{"formula": "Rh4CuGa3", "sg": "Im-3m", "xc": "r2SCAN", "ρ [g/cc]": 10.71, "cohesive energy of the solid [eV per atom]": 4.88, "DOS at the Fermi level [per eV per atom]": 0.446}
{"formula": "Pb2ZnWO6", "sg": "R-3", "xc": "r2SCAN", "ρ [g/cc]": 9.88, "energy relative to competing phases [meV atom⁻¹]": 47, "cohesive energy of the solid [eV per atom]": 4.99}
{"formula": "Ni5Co4S8", "sg": "F-43m", "xc": "PBE", "ρ [g/cc]": 5.26, "energy relative to competing phases [meV atom⁻¹]": 21, "cohesive energy of the solid [eV per atom]": 4.44, "DOS at the Fermi level [per eV per atom]": 0.77}
{"formula": "CsAsO3", "sg": "C2221", "xc": "r2SCAN", "ρ [g/cc]": 4.06, "energy relative to competing phases [meV atom⁻¹]": 18, "cohesive energy of the solid [eV per atom]": 4.07}
{"formula": "Mo3SeCl7", "sg": "P3m1", "xc": "rev-vdW-DF2", "ρ [g/cc]": 4.19, "energy relative to competing phases [meV atom⁻¹]": -13}
{"formula": "Hg3ReO6", "sg": "P-1", "xc": "r2SCAN+rVV10", "ρ [g/cc]": 7.87, "cohesive energy of the solid [eV per atom]": 3.74}
{"formula": "Ta3V2B3", "sg": "P63/mcm", "xc": "PBE", "ρ [g/cc]": 11.58, "energy relative to competing phases [meV atom⁻¹]": 195, "cohesive energy of the solid [eV per atom]": 7.26, "DOS at the Fermi level [per eV per atom]": 0.64}
{"formula": "NaFe11O16", "sg": "P1", "xc": "r2SCAN+U", "ρ [g/cc]": 4.90}
{"formula": "Ba3Ta2O8", "sg": "R-3m", "xc": "PBE", "ρ [g/cc]": 6.41, "energy relative to competing phases [meV atom⁻¹]": 22, "cohesive energy of the solid [eV per atom]": 6.59}
{"formula": "MnAs2", "sg": "C2/m", "xc": "r2SCAN", "ρ [g/cc]": 6.68, "energy relative to competing phases [meV atom⁻¹]": 209, "cohesive energy of the solid [eV per atom]": 3.08, "DOS at the Fermi level [per eV per atom]": 0.33}
{"formula": "RhPd2H5", "sg": "I-4m2", "xc": "PBEsol", "ρ [g/cc]": 8.94, "DOS at the Fermi level [per eV per atom]": 0.22}
{"formula": "YHfSbO6", "sg": "P-1", "xc": "PBEsol", "ρ [g/cc]": 7.39}